{"compound": "Ba2LiScSi2", "space_group": "#115", "method": "r²SCAN+rVV10", "magnetic moment [μ_B/atom]": 0.0}
{"compound": "AlAsSe3", "space_group": "#12", "method": "r²SCAN+D4", "magnetic moment [μ_B/atom]": 0.0}